Computed values

formula, space group, method, remark, energy of mixing from Y2MnS4 and Y2MnSe4 in the Fd-3m structure [meV/atom]
MnY2SeS3, "R-3m, #166", r2SCAN, doubtful: it includes the strain energy of another functional's geometry, 4.411